Calculated properties

According to LDA, GeB (Iba2) (constrained to the GeC lattice) has a density of states within about 0.2 eV of the Fermi energy of 0.288 states/eV per atom.
According to mBEEF, Sc3HfSb2C2 (P3m1) has a density of states within about 0.2 eV of the Fermi energy of 0.464 states/eV per atom.
At the r2SCAN+SOC level, K2HgF5 (P4/mmm) shows a density of states within about 0.2 eV of the Fermi energy of 0.630 states/eV per atom.
At the r2SCAN+D3(BJ)-ATM level, ScIrGa2 (Cmcm) shows a density of states within about 0.2 eV of the Fermi energy of 0.543 states/eV per atom.
At the PBEsol level, MoCr2Al (Fm-3m) shows a density of states within about 0.2 eV of the Fermi energy of 0.483 states/eV per atom, a Fermi velocity averaged over the Fermi surface of 2.151 10⁵ m/s, a spin polarization near E_F of -9.06 %, a G_VRH of 101.2 GPa, an aggregate Young's modulus Y (VRH) of 259.6 GPa and a C11 of 308.9 GPa.
At the PBEsol level, Pd2InSn (P4/mmm) shows a density of states within about 0.2 eV of the Fermi energy of 0.314 states/eV per atom, a G_VRH of 27.85 GPa, an aggregate Young's modulus Y (VRH) of 77.96 GPa, a C11 of 154.8 GPa, a C12 of 119.4 GPa and a C13 of 115.7 GPa.
At the WC level, TaV3 (Fm-3m) shows a density of states within about 0.2 eV of the Fermi energy of 1.775 states/eV per atom and a Fermi velocity averaged over the Fermi surface of 3.752 10⁵ m/s.
According to HSE12, Nb4C3 (R3m) has a density of states within about 0.2 eV of the Fermi energy of 0.181 states/eV per atom.